Calculated properties

r2SCAN+rVV10 run on a-Al₂₆.₄Zr₉.₁Si₂.₃O₆₂.₃ (remark: a learned potential made the glass) finished: specific heat capacity in the harmonic approximation at 500 K = 0.809 kJ/(kg K), specific heat capacity in the harmonic approximation at 600 K = 0.848 kJ/(kg K)
r2SCAN with HSE06's shift run on a-Ta₁₅.₂W₉.₄Ge₃O₇₂.₃ (remark: a learned potential made the glass) finished: calculated optical band gap Eg from the Tauc plot = 4.285 eV, n at 633 nm = 1.897
r2SCAN+rVV10 run on a-Si₂₉.₁Zn₆.₄O₆₄.₅ (remark: a learned potential made the glass) finished: mean Born effective charge of oxygen = -1.63 e, mean Born effective charge of silicon = 3.23 e, mean Born effective charge of zinc = 1.92 e
r2SCAN+rVV10 run on a-Nb₂₃.₅Ga₄.₅Si₂.₁O₆₉.₈ (remark: a learned potential made the glass; this method failed its lab check; its conductivities tend to be low) finished: Allen–Feldman thermal conductivity κAF at T = 100 K = 0.394 W m-1 K-1, Allen–Feldman thermal conductivity κAF at T = 150 K = 0.529 W m-1 K-1, Allen–Feldman thermal conductivity κAF at T = 200 K = 0.623 W m-1 K-1, Allen–Feldman thermal conductivity κAF at T = 250 K = 0.690 W m-1 K-1, Allen–Feldman thermal conductivity κAF at T = 400 K = 0.807 W m-1 K-1, Allen–Feldman thermal conductivity κAF at T = 500 K = 0.846 W m-1 K-1
r2SCAN+rVV10 run on a-InGeTe (atomic ratio In:Ge:Te = 15:27:58) (remark: a learned potential made the glass; this method failed its lab check; its conductivities tend to be low) finished: Allen–Feldman thermal conductivity κAF at T = 600 K = 0.147 W m-1 K-1
r2SCAN+rVV10 run on a-Hf–Al–O–N (21.6 at.% Hf, 16.3 at.% Al, 50.9 at.% O and 11.2 at.% N) (remark: a learned potential made the glass; this method failed its lab check; its conductivities tend to be low) finished: Allen–Feldman (AF) thermal conductivity at T = 300 K = 0.810 W m-1 K-1, thermal diffusivity coefficient at 300 K = 0.328 mm²/s
r2SCAN+rVV10 run on amorphous Sn58In31Ge11 oxide (remark: a learned potential made the glass) finished: mean Born effective charge of germanium = 3.65 e, mean Born effective charge of indium = 3.39 e, mean Born effective charge of oxygen = -2.06 e, mean Born effective charge of tin = 4.04 e
HSE06 run on a-HfO₂, W substitutional on Hf (W_Hf), site-averaged (remark: this method failed its lab check; a learned potential made the glass) finished: ε(2+/+) − Ev = 2.93 eV, Ec − ε(2+/+) = 2.68 eV, ε(+/0) − Ev = 3.61 eV, Ec − ε(+/0) = 2.00 eV, ε(0/-) − Ev = 4.47 eV, Ec − ε(0/-) = 1.15 eV
r2SCAN+rVV10 run on a-Si₂₅P₅.₇Mg₂.₇O₆₆.₇ (remark: a learned potential made the glass) finished: density (d) = 2.257 g/cm³, Young's modulus (Y) = 59.055 GPa, average cation CN = 4.025, bond length (mean) = 1.637 Å, formation energy relative to the pure elements = -2.833 eV per atom
r2SCAN+rVV10 run on a-Al₂O₃ (remark: a learned potential made the glass) finished: mean Born effective charge of aluminum = 2.75 e, mean Born effective charge of oxygen = -1.83 e
r²SCAN run on amorphous Ti71Nb24La5 oxide (remark: a learned potential made the glass) finished: static relative permittivity εr = 30.550
r2SCAN with HSE06's shift run on amorphous Ge37S50Se13 (remark: a learned potential made the glass; this method failed a lab check: Tauc gap, between like materials) finished: calculated optical band gap Eg from the Tauc plot = 2.055 eV